Simulation summary

compound  symmetry  system  functional  remark  result
wurtzite AlN with Sc on 16.7% of the cation sites  -  (0001) film at -2% biaxial strain, one quasi-random Al40Sc8N48 cell, uniform polarization reversal through the layered hexagonal structure  HSE06 on r²SCAN+rVV10 geometries  -  calculated band gap (at the transition state) 3.27 eV
C<sub>6</sub>H<sub>6</sub> adlayer on Si-terminated TiSi<sub>2</sub> (C54) (111)  -  surface cell area 1.36 nm²  optB88-vdW//rev-vdW-DF2  not checked against measurements  mean adsorption energy per adsorbate (negative if bound) (0.7 per nm²) -0.57 eV; mean adsorption energy per adsorbate (negative if bound) (1.5 per nm²) -0.60 eV; mean adsorption energy per adsorbate (negative if bound) (2.2 per nm²) -0.62 eV; mean adsorption energy per adsorbate (negative if bound) (2.9 per nm²) -0.67 eV
OH-terminated amorphous Ta<sub>2</sub>O<sub>5</sub> (4.7 OH nm⁻²)  -  reaction BuPO3H2 → O2P(OH)Bu* + H* (by O-H scission; BuPO3H2 = butylphosphonic acid), supercell area 1.27 nm², p<sub>gas</sub> = 10 Pa  transition-state theory on rev-vdW-DF2//r²SCAN+rVV10  this method missed its lab check on sticking probabilities; one patch of a glass that a learned potential made; the product can fall back, so it assumes a further step that takes 1 s; the slab has a lower form; with estimated vibrations  log10 of the net rate per site in s⁻¹, ignoring competing reactions (150 °C) -2.9; log10 of the net rate per site in s⁻¹, ignoring competing reactions (250 °C) -2.2; log10 of the net rate per site in s⁻¹, ignoring competing reactions (350 °C) -2.7; log10 of the net rate per site in s⁻¹, ignoring competing reactions (450 °C) -4.5
Bi adsorbed on free-standing single-layer 2H-WS<sub>2</sub>  -  -  rev-vdW-DF2  not checked against measurements  formation energy when neutral (from solid Bi) 2.45 eV
(2H)_O in low-density a-InGaZnO<sub>4</sub> (density 4.75 g/cm³)  -  -  DD-PBE0  a learned potential made the glass; not checked against measurements; a larger cell would probably lower r2SCAN's barrier at some sites  standard deviation over sites of the lowest single-hop barrier (charge 0, from two H on metals to H2) 0.29 eV; standard deviation over sites of the lowest single-hop barrier (charge 0, from two H on metals to one H on metal and a hydroxyl) 0.46 eV
gas-phase reaction ZnCl(NiPr2) → ZnCl + NiPr2  -  -  ωB97M(2)//PBE0-D3(BJ)  not checked against measurements  bond dissociation enthalpy at 298 K 304.5 kJ/mol
OH-terminated amorphous SiO<sub>2</sub> (4.1 OH nm⁻²)  -  reaction O-H* + MoO2Cl2 → O-MoO2Cl* + HCl at a full inhibitor layer of acetic acid (bound by AcOH + OH* → C2H3O2* + H2O; 3.4 per nm²), supercell area 1.45 nm², p<sub>gas</sub> = 10 Pa  transition-state theory on rev-vdW-DF2//r²SCAN+rVV10  not checked against measurements; one patch of a glass that a learned potential made; the slab has a lower form; with estimated vibrations  log10 of the net rate per site in s⁻¹, ignoring competing reactions (250 °C) -8.2; log10 of the net rate per site in s⁻¹, ignoring competing reactions (400 °C) -6.5; log10 of the net rate per site in s⁻¹, ignoring competing reactions (550 °C) -5.4
gas-phase reaction HfF4(py) → HfF4 + pyridine  -  py: pyridine  ωB97M(2)//PBE0-D3(BJ)  not checked against measurements  bond dissociation enthalpy at 298 K 111.8 kJ/mol
gas-phase reaction HfI4 + SiH3OSiOSiH3 → Hf(SiI(OSiH3)2)I3  -  second reactant: a molecular model of a twofold Si, which is a silylene; surface modeled: silica  collision-limit rate theory on r²SCAN-D4//ωB97X-D3(BJ)  not checked against measurements; no saddle was found, and the real rate may be far lower; the new group bends back onto the metal, which a surface may not allow; one step's saddle wasn't found in DFT; the bond is only partly broken in the product  log10 of an upper bound on the rate constant in cm³ molecule⁻¹ s⁻¹ (100 °C, high-pressure limit) -9.7; log10 of an upper bound on the rate constant in cm³ molecule⁻¹ s⁻¹ (200 °C, high-pressure limit) -9.7; log10 of an upper bound on the rate constant in cm³ molecule⁻¹ s⁻¹ (300 °C, high-pressure limit) -10.0; log10 of an upper bound on the rate constant in cm³ molecule⁻¹ s⁻¹ (400 °C, high-pressure limit) -10.6
transition state of the gas-phase ligand exchange IrF6 + SiH3N(CH3)2 → Ir(N(CH3)2)F5 + SiH3F  -  quartet path  ωB97X-D3(BJ)  -  magnitude of the imaginary frequency 158 cm-1; total Hirshfeld charge on the first reactant's atoms -0.36 e; net spin population on the first reactant's atoms 1.97
(CH<sub>3</sub>)<sub>3</sub>CNH/Mo(321) adsorption system  -  -  rev-vdW-DF2  -  net Bader charge on the adsorbate -0.52 e; work function change on adsorption (one adsorbate per 1.11 nm²) -0.54 eV; highest harmonic wavenumber of the adsorbate 3269 cm-1
substrate-free ZrO<sub>2</sub> film 5 cation layers thick, cut parallel to the (111) plane of the monoclinic P21/c crystal  -  H<sub>2</sub>O coverage of 5 per 49 Å² on each side  r²SCAN+rVV10  not checked against measurements; some molecules are loosely bound and turn easily; sensitive to the arrangement of H  magnitude of the difference between its faces' vacuum levels 0.01 eV; change in ionisation energy from the bare film (from the bulk band edge, mean of both faces) -1.70 eV
surface-bound SiCl<sub>2</sub>SiCl<sub>3</sub> on silicon-terminated TaSi<sub>2</sub>(10-12)  -  -  rev-vdW-DF2  this method missed its lab check  formation energy (against HCl(g), SiH4(g) and H2(g)) -5.17 eV
t-HfO<sub>2</sub> (110) slab in vacuum (P42/nmc, 6 cation layers)  -  1 adsorbed NH<sub>3</sub> per face per 26 Å² surface unit cell, indices based on a 3.6 × 3.6 × 5.2 Å unit cell  r²SCAN+rVV10  not checked against measurements; the film left that phase as it relaxed, and what it became depends on the search; sensitive to the arrangement of H; the k-mesh can miss a band edge  ionisation energy (mean of both faces) 5.98 eV; electron affinity (mean of both faces) 1.79 eV; calculated band gap (counting any surface states) 4.18 eV
amorphous In-Ga-Zn oxide (In:Ga:Zn = 1:3:2)  -  O atom (neighbours Ga at 1.88 Å (which has 3 O), Ga at 1.96 Å (4 O), In at 2.24 Å (6 O), In at 2.43 Å (6 O); 2.19 Å from the defect) at an O vacancy holding one H (charge +1; as H on metal; the missing O was bonded to 2 Ga and 1 Zn; nearest metals Ga at 1.7 Å, Zn at 1.9 Å, Ga at 2.1 Å, Ga at 2.9 Å and In at 3.5 Å)  HSE06 on r²SCAN geometries  such values missed their lab check; a learned potential made the glass  quadrupole coupling C_Q of ¹⁷O 2.20 MHz; field-gradient asymmetry η 0.22
an isolated pair of neutral Se and Bi atoms  -  lowest electronic state found, relative to the separate atoms  scalar-relativistic MP2  not checked against measurements; lacks spin-orbit coupling, which matters here  interaction energy (1.1 Å apart) 159.4 eV; interaction energy (1.2 Å apart) 103.7 eV; interaction energy (1.3 Å apart) 68.12 eV; interaction energy (1.4 Å apart) 44.65 eV; interaction energy (1.5 Å apart) 28.81 eV; interaction energy (1.6 Å apart) 17.99 eV
the gas-phase dissociative electron attachment e⁻ + SnH3(NHMe) → SnH2(NHMe) + H⁻  -  -  B2GP-PLYP-D3(BJ)//ωB97X-D3(BJ)  not checked against measurements  thermochemical threshold energy at 0 K 2.45 eV
corundum (Al<sub>2</sub>O<sub>3</sub>)  -  C<sub>Al</sub>-N<sub>O</sub> complex, charge -2, atom: Al with 5 O at 1.77 to 2.06 Å and 1 N at 2.10 Å, 2.1 Å from the defect  r2SCAN  -  Bader charge of Al (ground state) 2.50 e; change in the Bader charge of Al (from the perfect crystal) -0.01 e
orthorhombic SiTi  Pnma, #62  Co<sub>Ti</sub>  r²SCAN + defect scattering theory  not checked against measurements; only the initial slope, as a whole at.% may add far less; it's magnetic in only some functionals  residual resistivity in the dilute limit (averaged over directions) 133 μΩ cm per at.%; residual resistivity in the dilute limit (along a) 135 μΩ cm per at.%; residual resistivity in the dilute limit (along b) 126 μΩ cm per at.%; residual resistivity in the dilute limit (along c) 138 μΩ cm per at.%
Cu  Fm-3m  -  PBEsol  not checked against measurements  Cu Frenkel pair formation energy (defects far apart) 4.71 eV
GaN  -  Ti<sub>Ga</sub>, minimum-energy configuration at every charge state  HSE06  not checked against measurements  lowest principal value of the elastic dipole (positive if it expands the crystal) (charge +1, Fermi level at the valence band top) -0.7 eV; middle principal value of the elastic dipole (positive if it expands the crystal) (charge +1, Fermi level at the valence band top) 3.6 eV; highest principal value of the elastic dipole (positive if it expands the crystal) (charge +1, Fermi level at the valence band top) 3.6 eV
the reaction Al(CH3)(Cp)* → Al(Cp)* + CH3* on Al-terminated RuAl(100)  -  -  optB88-vdW//rev-vdW-DF2  this method puts whole depositions too far uphill  reaction energy (each species adsorbed separately) 0.41 eV
two-atom system of uncharged Ni and Os in free space  -  lowest-energy electronic solution found, head-on encounter, energy as E<sub>CM</sub>  scalar-relativistic Hartree-Fock  not checked against measurements  distance of closest approach (at 300 eV) 0.859 Å; distance of closest approach (at 1000 eV) 0.650 Å; distance of closest approach (at 3000 eV) 0.4755 Å
aqueous-phase reaction of HF with Si(OH)<sub>3</sub>-SiH<sub>2</sub>OH (Si cluster model) that breaks the Si-Si bond  -  3 additional explicit H₂O, etchant at 1 mol L⁻¹, associative reaction path  PBE0-D3(BJ)/SMD//B3LYP-D4  this method missed its lab check  Gibbs energy barrier at 25 °C (largest rise from the reactants or any minimum reached first) 80.8 kJ/mol; log10 of the Eyring rate per bond in s⁻¹ (25 °C, 1 mol/L of etchant) -1.4
bare W(110)  -  reaction Ru(PhEt)(Et-chd) → Ru(PhEt)* + Et-chd* (Ru(PhEt)(Et-chd) = (1-ethyl-1,4-cyclohexadiene)(ethylbenzene)ruthenium), 1.13 nm² cell  r²SCAN+rVV10  not checked against measurements  reaction energy (from the separated reactants to the adsorbed products) -6.32 eV
TiO<sub>2</sub>:Al,Ta (rutile, 1 Al_Ti + 1 Ta_Ti in 8 f.u.)  -  lowest-energy configuration found, (110) film epitaxially strained to RuO<sub>2</sub>, space group Cm, axes of the ideal rutile cell with a ≤ b  LDA  the same calculation in r2SCAN+rVV10 missed its lab check; for one orientation of the dopants; the cell is polar, so this may be a frozen ferroelectric's response; r2SCAN+rVV10 missed a lab check of how strain shifts anatase's soft mode; undoped rutile TiO2 comes out much too soft  soft-mode frequency along a 94 cm-1; soft-mode frequency along b 94 cm-1; soft-mode frequency along c 106 cm-1; soft-mode share of the ionic permittivity along a 0.16; soft-mode share of the ionic permittivity along b 0.16; soft-mode share of the ionic permittivity along c 0.13
Al(CH<sub>3</sub>CH(CH<sub>2</sub>)CH<sub>3</sub>)2Cl on Al-terminated γ-TiAl(110)  -  -  r²SCAN+rVV10//rev-vdW-DF2  the same calculation in rev-vdW-DF2 missed its lab check on binding energies; some starts fell apart, so it may be short-lived; the slab's lower magnetic state isn't used  harmonic free energy of adsorption at 10 Pa (200 °C) -0.20 eV; harmonic free energy of adsorption at 10 Pa (300 °C) 0.10 eV; harmonic free energy of adsorption at 10 Pa (400 °C) 0.40 eV
otherwise Cl-covered Si(001)-2×1  -  reaction H* + H* → H2(g) (recombinative desorption) at the two atoms of one dimer (Si-H and Si-H), 2.36 nm² cell  rev-vdW-DF2//r²SCAN+rVV10  not checked against measurements  reaction energy (to the separated products) 2.02 eV; reaction energy (to the adsorbed products, before desorption) 1.92 eV; desorption energy of the gaseous product 0.09 eV
Y_Zr + V_O complex at the (010)-plane 180° domain wall in Pca2₁ orthorhombic ZrO<sub>2</sub>  -  DW with no tetragonal-mode reversal or polar-layer shift, charge state +1, complex at (0, 0, 0) and (0.25, -0.25, -0.25) of the nonpolar parent, 3-coordinate O site, 54 Å² of DW per complex  r²SCAN+rVV10  not checked against measurements; uncorrected for its images' field, which can attract the wall; the defect changes its form as the wall passes  size of its energy difference between the two domains 0.032 eV
P solute at the fcc Ir Σ5 (001) twist boundary  -  on Ir sites, solute coverage 1.35 atoms/nm²  PBEsol + SOC + Landauer transport  the same calculation in r2SCAN missed its lab check on pure metals' clean boundaries; may not be converged  specific resistance added to the clean boundary's 0.069 fΩ m²; specific resistance 0.680 fΩ m²; mean electron reflection probability 56.7 %; Landauer conductance per area 0.8331 ×10¹⁵ S/m²
Ca and Ti co-doped wurtzite AlN (8.33% and 8.33% of cation sites, respectively)  -  (0001)-oriented film at -3% biaxial strain, single Al<sub>40</sub>Ca<sub>4</sub>Ti<sub>4</sub>N<sub>48</sub> special quasirandom structure  r²SCAN+rVV10  -  effective coordination number of Al 3.9; mean bond length of Al 1.871 Å; effective coordination number of Ca 4.0; mean bond length of Ca 2.211 Å; effective coordination number of Ti 4.0; mean bond length of Ti 1.915 Å
Mg-Ta co-doped h-BN-like AlN (16.7% Mg, 8.33% Ta of cation sites), constrained to be planar  -  in-plane lattice fixed to that of wurtzite (0001) at +2% biaxial strain, one Al<sub>36</sub>Mg<sub>8</sub>Ta<sub>4</sub>N<sub>48</sub> special quasirandom structure  LDA  not checked against measurements  lattice constant a 3.227 Å; lattice constant c 4.293 Å